Simulation summary

According to DFT (r2SCAN), boron incorporated on the carbon sublattice ($\mathrm{B_{C}}$) (site 2 of 4) in Si$_3$C$_2$Sn (P3m1) (on 1 of 12 sublattice sites) has a substitution energy E$_{sub}$ of -1.12 eV.

At the N12 level, a substitutional sodium atom ($\mathrm{Na_{Cr}}$) (12-fold site) in A15 Cr (on 1 of 32 sublattice sites) (remark: doubtful: it includes the strain energy of another functional's geometry) shows a substitution energy E$_{sub}$ of 5.03 eV.

According to r2SCAN-L, B substituting for C in TiTaCN (R3m) (1 in 7) (remark: doubtful: it includes the strain energy of another functional's geometry) has a substitution energy E$_{sub}$ of 0.57 eV.

At the PET-OMat-S (machine-learned potential) level, Ag substituting for In in WIr2In (P4/mmm) (1 in 8) shows a substitution energy E$_{sub}$ of -0.03 eV.

At the r2SCAN+SOC level, zinc incorporated on the gallium sublattice ($\mathrm{Zn_{Ga}}$) in GaNiHf (P$\bar{6}$2m) (on 1 of 9 sublattice sites) (remark: doubtful: it includes the strain energy of another functional's geometry) shows a substitution energy E$_{sub}$ of 0.61 eV.

According to DFT (r2SCAN), lithium incorporated on the bismuth sublattice ($\mathrm{Li_{Bi}}$) in skippenite (Bi$_2$Se$_2$Te) (on 1 of 14 sublattice sites) (remark: doubtful: it includes the strain energy of another functional's geometry) has a substitution energy E$_{sub}$ of 0.17 eV.

At the r2SCAN+rVV10 level, silver incorporated on the palladium sublattice ($\mathrm{Ag_{Pd}}$) (next to 2 Co, 5 Ni and 5 Pd) in Ni$_3$Pd$_3$Co$_2$ (Cm) (on 1 of 9 sublattice sites) (remark: doubtful: it includes the strain energy of another functional's geometry) shows a substitution energy E$_{sub}$ of 0.55 eV.

At the SevenNet-0+D3(BJ) (machine-learned potential) level, oxygen incorporated on the bromine sublattice ($\mathrm{O_{Br}}$) in rock-salt RbBr (Fm$\bar{3}$m) (on 1 of 16 sublattice sites) shows a substitution energy E$_{sub}$ of 2.71 eV.